Crystal, Space group, System, Method, Result
Co1 In1 Ni1 Sb1, Pmma, -, LDA, density of states within about 0.4 eV of the Fermi level 0.727 states/eV per atom; spin polarisation near the Fermi level -31.29 %; largest spin moment on one atom 0.917 μB
Ti2W2AlC3, P63mc, -, r²SCAN, density of states within about 0.4 eV of the Fermi level 0.279 states/eV per atom
Ce1 Mn1 Si1, P4/nmm, "neutral Mn on the Si site (Mn(Si)), 24-atom simulation cell", r²SCAN, density of states within about 0.4 eV of the Fermi level 1.671 states/eV per atom
La3NTeSe, P21/m, -, HSE03, density of states within about 0.4 eV of the Fermi level 0.395 states/eV per atom